crystal & symmetry & case & functional & remark & result \\
\hline
tetragonal ScTiCo8Au2 & No. 115 & - & r2SCAN meta-GGA & doubtful & calculated density 10.19 g/cc; average nearest-neighbor distance 2.492 Å; average distance between Ti and its 16 nearest neighbours 2.823 Å; average distance between Sc and its 16 nearest neighbours 2.865 Å \\
Mg4Hf2Ti2P3N5 & P1 & - & r2SCAN meta-GGA & - & average distance between P and its 6 nearest neighbours 2.549 Å \\
orthorhombic LaTaN2O & No. 26 & (110) surface, 9.9 Å thick & DFT (PBEsol) & - & E_vac − E_CBM 3.89 eV \\
NbW3Se6Te2 & Pm & neutral Te-on-Se antisite (site 3 of 6), 24-atom cell & r2SCAN meta-GGA & doubtful: the cells may differ in a second way, such as a distortion that only some of them made, so their differences needn't come from the stated change & density of states within about 0.4 eV of the Fermi energy 0.265 states/eV per atom \\
PtAuGa2 & Pmc21 & (110) surface, 9.3 Å film & r²SCAN+SOC & - & WF 4.32 eV \\
Ni2SiO4 & Fd-3m & Hf substituting for Ni, 1 in 8 & HSE06 hybrid DFT & doubtful: it includes the strain energy of another functional's geometry & substitution energy E_sub -0.79 eV \\
cubic PdCuZnAl & No. 216 & - & r2SCAN meta-GGA & - & density of states within about 0.2 eV of the Fermi energy 0.263 states/eV per atom; Fermi velocity averaged over the Fermi surface 12.10 10⁵ m/s \\
MgCd3HgSeTe4 & Cm & - & DFT-LDA & doubtful: it includes the strain energy of another functional's geometry & ΔHf -0.41 eV/atom \\